DFT results

Within PBEsol ΔSCF on r²SCAN+rVV10 geometries, an O atom (in a molecule with no bond to the surface; bonded to H and C; accepting 2 H bonds from O, donating an H bond to O) of intact adsorbed MeOH on hydroxylated (0001) surface of α-Al<sub>2</sub>O<sub>3</sub> with a bridging OH density of 15.3 nm⁻² (coverage 0.73 per nm²) is found to have an O 1s BE (vs. E<sub>vac</sub> of the adsorbate-free surface, one-point calibration to experiment) of 536.90 eV and an O 1s core-level shift with respect to the substrate line of 2.56 eV.

The ligand transfer F* + AlCl(CH3)2 → CH3* + AlFCl(CH3), which hands CH3 to a top Zn atom (originally bonded to 4 F and 1 O) on fluorinated wurtzite ZnO(10-10) with 11.9 F/nm² (1.34 nm² cell) was studied in HSE06-D3(BJ)//r²SCAN+rVV10 (remark: r2SCAN+rVV10 missed its lab check on barriers; a higher saddle may lie on the way; a lower path may exist; the surface is metastable, as it has a lower form), where its intrinsic activation energy (relative to the adsorbed reactant) equals 1.13 eV, its E<sub>TS</sub> relative to the separated reactants equals -0.82 eV, its transition-state energy relative to the adsorbed products equals 1.39 eV and its effective activation energy E<sub>a</sub>,eff (largest uphill climb from any state to a later one, desorption included) equals 1.87 eV.

Within r²SCAN, one Ba atom dissolved in the fluorosilicate dielectric (SiOF) with 7% F (charge 0, mean over cells' lowest sites) (remark: the glass is a bond-switching model) is found to have a QTAIM charge of Ba of 1.67 e and a total spin magnetic moment of 0 Bohr magnetons.

Within r²SCAN, a Si dangling bond (backed by two Si and one O) near the interface of La-doped HfO2/SiO2 on Si(001) (0.5 Å into the Si from interface 1, the upper (001) face of Si against SiO2) (remark: one site in one model; the same calculation in HSE06 failed its lab check) is found to have an effective Hubbard correlation energy U of the defect at charge 0 of 0.93 eV.

The germanium–vacancy complex (Ge<sub>Si</sub>–Vac<sub>O</sub>) in low quartz (SiO<sub>2</sub>) (charge +1, spin 1/2, about C1 symmetry, nucleus: O with 2 Si at 1.61 Å, 4.28 Å from the atom with the most spin) was studied in HSE (remark: this charge is never the stable one), where its a<sub>iso</sub>(¹⁷O) equals -5.10 MHz, its ¹⁷O axial hyperfine parameter b with A∥ = a + 2b equals -0.65 MHz, its electric quadrupole interaction constant eQV_zz/h of O-17 equals -5.39 MHz, its EFG asymmetry (V<sub>xx</sub> − V<sub>yy</sub>)/V<sub>zz</sub> equals 0.20, its Voronoi spin population of the atom equals 0.004 electrons and its atomic s spin population ρ<sub>s</sub> (PAW sphere) equals 0.001 electrons.

The reaction Cl* + H* → HCl(g) (recombinative desorption) at the two atoms of one dimer (Ge-Cl and Ge-H) on otherwise H-covered Ge(001)-2×1, strained by −1.5% in its plane (2.48 nm² cell) was studied in r²SCAN+rVV10 (remark: this method missed its lab check on barriers), where its activation energy equals 1.79 eV, its energy barrier of the reverse surface reaction, from adsorbed products equals 0.00 eV and its maximum uphill energy along the full pathway through desorption, from any state to any later one equals 2.11 eV.

N<sub>2</sub>H<sub>4</sub> on unpassivated C54-TiSi<sub>2</sub>(001) (coverage 0.64 per nm², intact) was studied in r²SCAN+rVV10 (remark: not checked against measurements; the thin slab distorts; the surface is metastable, as it has a lower form), where its energy of adsorption, negative when adsorption is favorable equals -1.49 eV.

Within transition-state theory on optB88-vdW//r²SCAN+rVV10, the reaction Hf(NMe2)4 → Hf(NMe2)3* + NMe2* (Hf(NMe2)4 = tetrakis(dimethylamido)hafnium) at a full inhibitor layer of ethanol (bound by EtOH → C2H5O* + ½ H2; 5.7 per nm²), less one molecule per cell, on Ru (0001), bare (1.57 nm² cell, gas at 10 Pa) (remark: not checked against measurements; an unconfirmed saddle; the inhibitors move aside, over an unknown barrier; with estimated vibrations) is found to have a common logarithm of the forward reaction rate coefficient (per second, from the adsorbed state) at 250 °C of -2.1.

the reaction Rh(acac)3* → Rh(CH3C(O)CHC(CH2)O)(acac)2* + H* on Rh(111) precovered with 5.1 H per nm² (1.57 nm² cell, acac: acetylacetonate) was studied in rev-vdW-DF2 (remark: this method missed its lab check on clean surfaces' barriers), where its forward barrier E<sub>a</sub>,fwd, referenced to the adsorbed reactant equals 0.43 eV and its coverage-induced shift of the transition-state energy from its clean-surface value, both relative to the gas phase equals 0.14 eV.

Within r²SCAN with HSE06 band edges, tin on the copper site in cuprite Cu<sub>2</sub>O is found to have a maximum stable charge state of 1 e.

An O atom (bonded to 1 In and 2 Zn; 2.95 Å from the defect) at interstitial H (charge -1; as H on metal; nearest metals Zn at 1.7 Å, In at 1.9 Å, Zn at 3.2 Å, Ga at 3.3 Å and Ga at 3.3 Å) in In-Ga-Zn oxide (amorphous, 1:1:2 metal atomic ratio) was studied in r²SCAN (remark: not checked against measurements; a learned potential made the glass; usually not the lowest form at this charge; without the cell's charged background, about 0.2 eV higher per unit of positive charge; with the core hole its sign may differ), where its initial-state oxygen 1s core-electron binding energy minus its mean value in the film without defects equals -0.48 eV and its O 1s binding energy shift in the initial-state approximation, relative to the same atom without the defect equals 0.05 eV.

Within CCSD(T)//ωB97X-D3(BJ), the gas-phase dissociative electron attachment e⁻ + SiH3(dmae) → SiH3⁻ + dmae (dmae: 2-dimethylaminoethoxo) (remark: not checked against measurements) is found to have a 0 K thermochemical limit for the reaction of 3.42 eV.

Within PBE0-D3(BJ)//ωB97X-D3(BJ), gaseous SiF3(NHMe) (name: trifluoro(methylamino)silane) (remark: not checked against measurements; the ion is at best metastable; a dipole-bound anion wouldn't show in this basis) is found to have an AEA of -0.70 eV.

Within transition-state theory on r²SCAN+rVV10, MoCl5 adsorbed on a full inhibitor layer of (dimethylamino)trimethylsilane (bound by SiMe3(NMe2) + H* → SiC3H9* + C2H7N; 3.9 per nm²) on amorphous Ta<sub>2</sub>O<sub>5</sub> surface with an OH density of 4.7 nm⁻² (1.27 nm² cell, gas at 10 Pa) (remark: not checked against measurements; one patch of a glass that a learned potential made; the slab has a lower form; with estimated vibrations) is found to have a log10 of the equilibrium fractional coverage by the intact molecule at 400 °C, ignoring reactions of -9.6.

Within r²SCAN+rVV10 on r²SCAN geometries, (111) cleavage through a layer of substitutional Re on Cu sites in Cu in Fm-3m (4.52 Re per nm² or 1 per 4 primitive cells of the plane, neutral cell, cut between atomic planes 2.06 Å apart) (remark: not checked against measurements) is found to have a change in rigid work of separation per Re atom relative to the pure crystal of 0.44 eV, an ideal cleavage strength (rigid separation, estimated at the opening where the r2SCAN stress peaks) of 27.0 GPa and a peak traction change Δσ<sub>max</sub>/σ<sub>max</sub>,0 relative to the pure crystal (estimated at the r²SCAN peak opening) of 12.3 %.

dissociative electron ionisation of an isolated AsFCl<sub>2</sub> molecule giving neutral AsFCl, Cl⁺ and 2 outgoing electrons was studied in PBE0-D3(BJ)//ωB97X-D3(BJ) (remark: not checked against measurements), where its 0 K thermochemical limit for the reaction equals 16.28 eV.